Computed values

According to LAK, tetragonal Ti2FeIr2PdAl2 (P-4m2) has a net magnetization of 0.11 Bohr magnetons per atom. According to LDA, tetragonal LaPdMnGe2 (I-4m2) (+2% biaxial strain in (110), no Poisson relaxation) has a net magnetization of 0.75 Bohr magnetons per atom. At the LDA level, Co3Pt3Ni2 (Fmmm) shows a net magnetization of 1.00 Bohr magnetons per atom. According to r2SCAN+rVV10, monoclinic NiAl2S4 (C2/m) has a net magnetization of 0.00 Bohr magnetons per atom. According to LDA, trigonal ZrMoS3Te (P3m1) (at 4 GPa) has a net magnetization of 0.00 Bohr magnetons per atom. According to rVV10+SOC, orthorhombic MgCuZn2O4 (Pmm2) has a net magnetization of 0.12 Bohr magnetons per atom. At the PBEsol+SOC level, Sr2Cu2CoO2S2 (I4/mmm) shows a net magnetization of 0.20 Bohr magnetons per atom. According to rVV10, CuCl3 (C2/m) (-1.2% uniaxial strain along [001]) has a net magnetization of 0.00 Bohr magnetons per atom.